DFT results

r2SCAN+rVV10 run on a free-standing (101) film of 4 cation layers cut from anatase (I41/amd) TiO2, in-plane lattice relaxed, with areas as cut, bare (remark: not checked against measurements) finished: effective coordination number in cation layer 1 (counted from the surface, mean of both faces) = 5.1, effective coordination number in cation layer 2 (counted from the surface, mean of both faces) = 5.9
r2SCAN+rVV10 run on free-standing (101) slab of polar orthorhombic (Pca21) HfO2 with 8 cation layers, polar axis c, at -1.5% biaxial strain, with 1 × (OH⁻ added on the positive face and H⁺ added on the negative face) per 35 Å² cell (remark: not checked against measurements) finished: effective coordination number in cation layer 1 (counted from the polarization's positive face) = 5.3, effective coordination number in cation layer 2 (counted from the polarization's positive face) = 6.8, effective coordination number in cation layer 3 (counted from the polarization's positive face) = 6.8, effective coordination number in cation layer 4 (counted from the polarization's positive face) = 6.7, effective coordination number in cation layer 5 (counted from the polarization's positive face) = 6.8, effective coordination number in cation layer 6 (counted from the polarization's positive face) = 6.8
r2SCAN+rVV10 run on free-standing (010) slab of polar orthorhombic (Pca21) Hf0.5Zr0.5O2 with 6 cation layers, polar axis c, Hf and Zr in alternate planes, with 2 × (O replaced by NH) on each face per 27 Å² cell (remark: not checked against measurements) finished: effective coordination number in cation layer 1 (counted from the surface, mean of both faces) = 5.6, effective coordination number in cation layer 2 (counted from the surface, mean of both faces) = 6.7, effective coordination number in cation layer 3 (counted from the surface, mean of both faces) = 6.8
r2SCAN+rVV10 run on free-standing (010) slab of polar orthorhombic (Pca21) ZrO2 with 6 cation layers, polar axis c, with 2 × (O added as a peroxide) on each face per 27 Å² cell (remark: not checked against measurements) finished: effective coordination number in cation layer 1 (counted from the surface, mean of both faces) = 6.5, effective coordination number in cation layer 2 (counted from the surface, mean of both faces) = 6.6, effective coordination number in cation layer 3 (counted from the surface, mean of both faces) = 6.8
r2SCAN+rVV10 run on free-standing α-Al2O3 in the corundum structure (R-3c, (0001) slab, thickness = 8 cation layers), indexed on a 4.8 × 4.8 × 13.0 Å cell, bare (remark: not checked against measurements) finished: effective coordination number in cation layer 1 (counted from the surface, mean of both faces) = 4.3, effective coordination number in cation layer 2 (counted from the surface, mean of both faces) = 5.9, effective coordination number in cation layer 3 (counted from the surface, mean of both faces) = 5.8, effective coordination number in cation layer 4 (counted from the surface, mean of both faces) = 5.8
r2SCAN+rVV10 run on unsupported 8-cation-layer slab model of the (110) surface of cubic fluorite CeO2 (Fm-3m), with 4 H2O taken up on each face per 42 Å² cell (remark: not checked against measurements) finished: effective coordination number in cation layer 1 (counted from the surface, mean of both faces) = 7.3, effective coordination number in cation layer 2 (counted from the surface, mean of both faces) = 7.7, effective coordination number in cation layer 3 (counted from the surface, mean of both faces) = 8.0, effective coordination number in cation layer 4 (counted from the surface, mean of both faces) = 7.9